{"formula": "V2CoRh", "sg": "P4/mmm", "xc": "r²SCAN + spin-orbit coupling", "anisotropy constant K [MJ/m³]": 0.26, "magnetocrystalline anisotropy (MCA) [meV per magnetic atom]": 0.080}
{"formula": "CoRh3Zn2", "sg": "P4/mmm", "xc": "r²SCAN + spin-orbit coupling", "anisotropy constant K [MJ/m³]": 0.24, "magnetocrystalline anisotropy (MCA) [meV per magnetic atom]": 0.12, "anisotropy field [T]": 1.0, "hardness parameter κ": 0.93, "theoretical limit of the magnetic energy product (BH)_max [kJ/m³]": 69}
{"formula": "MnRu3Si2", "sg": "P4/mmm", "xc": "r²SCAN + spin-orbit coupling", "anisotropy constant K [MJ/m³]": 0.088, "magnetocrystalline anisotropy (MCA) [meV per magnetic atom]": 0.042}
{"formula": "CrCo2Pd9", "sg": "P4/mmm", "xc": "r²SCAN + spin-orbit coupling", "anisotropy constant K [MJ/m³]": 0.083, "magnetocrystalline anisotropy (MCA) [meV per magnetic atom]": 0.030}
{"formula": "GdBiV2O8", "sg": "I-4m2", "xc": "r²SCAN + spin-orbit coupling", "anisotropy constant K [MJ/m³]": 0.15, "magnetocrystalline anisotropy (MCA) [meV per magnetic atom]": 0.16}
{"formula": "TaNbMoFe", "sg": "F-43m", "xc": "r²SCAN + spin-orbit coupling", "anisotropy constant K [MJ/m³]": 0.0027, "magnetocrystalline anisotropy (MCA) [meV per magnetic atom]": 0.0010}
{"formula": "Zr6MnBi2", "sg": "P-62m", "xc": "r²SCAN + spin-orbit coupling", "anisotropy constant K [MJ/m³]": 0.16, "magnetocrystalline anisotropy (MCA) [meV per magnetic atom]": 0.21}
{"formula": "BiAlIrO6", "sg": "P-31c", "xc": "r²SCAN + spin-orbit coupling", "anisotropy constant K [MJ/m³]": 15.2, "magnetocrystalline anisotropy (MCA) [meV per magnetic atom]": 10}
{"formula": "Hf6Co5Ni", "sg": "Immm", "xc": "r²SCAN + spin-orbit coupling", "anisotropy constant K [MJ/m³]": 0.37, "magnetocrystalline anisotropy (MCA) [meV per magnetic atom]": 0.088, "anisotropy field [T]": 3.7, "hardness parameter κ": 2.73, "theoretical limit of the magnetic energy product (BH)_max [kJ/m³]": 12}
{"formula": "VTeS2", "sg": "P2/m", "xc": "r²SCAN + spin-orbit coupling", "anisotropy constant K [MJ/m³]": 0.22, "magnetocrystalline anisotropy (MCA) [meV per magnetic atom]": 0.12}
{"formula": "Ti3CoN", "sg": "Cmcm", "xc": "r²SCAN + spin-orbit coupling", "anisotropy constant K [MJ/m³]": 0.020, "magnetocrystalline anisotropy (MCA) [meV per magnetic atom]": 0.0080}
{"formula": "Sc3Fe7Ga2", "sg": "R-3m", "xc": "r²SCAN + spin-orbit coupling", "anisotropy constant K [MJ/m³]": -0.080, "magnetocrystalline anisotropy (MCA) [meV per magnetic atom]": -0.013}
{"formula": "Fe3Ga2", "sg": "R-3m", "xc": "r²SCAN + spin-orbit coupling", "anisotropy constant K [MJ/m³]": 0.14, "magnetocrystalline anisotropy (MCA) [meV per magnetic atom]": 0.021, "anisotropy field [T]": 0.33, "hardness parameter κ": 0.38, "theoretical limit of the magnetic energy product (BH)_max [kJ/m³]": 204}
{"formula": "Mn2B3", "sg": "Cmcm", "xc": "r²SCAN + spin-orbit coupling", "anisotropy constant K [MJ/m³]": 0.017, "magnetocrystalline anisotropy (MCA) [meV per magnetic atom]": 0.0021}
{"formula": "NbMn4Pt15", "sg": "P4/mmm", "xc": "r²SCAN + spin-orbit coupling", "anisotropy constant K [MJ/m³]": -0.32, "magnetocrystalline anisotropy (MCA) [meV per magnetic atom]": -0.15}
{"formula": "YCo4Sn4Ge2", "sg": "I-42m", "xc": "r²SCAN + spin-orbit coupling", "anisotropy constant K [MJ/m³]": 0.050, "magnetocrystalline anisotropy (MCA) [meV per magnetic atom]": 0.015}
{"formula": "YFe2SiP", "sg": "I4mm", "xc": "r²SCAN + spin-orbit coupling", "anisotropy constant K [MJ/m³]": 0.37, "magnetocrystalline anisotropy (MCA) [meV per magnetic atom]": 0.085}
{"formula": "LaFeGe3", "sg": "I4mm", "xc": "r²SCAN + spin-orbit coupling", "anisotropy constant K [MJ/m³]": -0.13, "magnetocrystalline anisotropy (MCA) [meV per magnetic atom]": -0.078}
{"formula": "Nb6FePd", "sg": "I4/mmm", "xc": "r²SCAN + spin-orbit coupling", "anisotropy constant K [MJ/m³]": -0.097, "magnetocrystalline anisotropy (MCA) [meV per magnetic atom]": -0.082}
{"formula": "Cr2Pd6Au", "sg": "Fmmm", "xc": "r²SCAN + spin-orbit coupling", "anisotropy constant K [MJ/m³]": 1.22, "magnetocrystalline anisotropy (MCA) [meV per magnetic atom]": 0.51}
{"formula": "Sr2MnSi2O7", "sg": "P-42_1m", "xc": "r²SCAN + spin-orbit coupling", "anisotropy constant K [MJ/m³]": 0.027, "magnetocrystalline anisotropy (MCA) [meV per magnetic atom]": 0.028}
{"formula": "rhombohedral Cr2Se3", "sg": "R-3", "xc": "r²SCAN + spin-orbit coupling", "anisotropy constant K [MJ/m³]": -0.055, "magnetocrystalline anisotropy (MCA) [meV per magnetic atom]": -0.018}
{"formula": "CoNi9Sb2", "sg": "P4/mmm", "xc": "r²SCAN + spin-orbit coupling", "anisotropy constant K [MJ/m³]": 0.11, "magnetocrystalline anisotropy (MCA) [meV per magnetic atom]": 0.047}
{"formula": "VMn2Ni9", "sg": "P4/mmm", "xc": "r²SCAN + spin-orbit coupling", "anisotropy constant K [MJ/m³]": -0.54, "magnetocrystalline anisotropy (MCA) [meV per magnetic atom]": -0.075}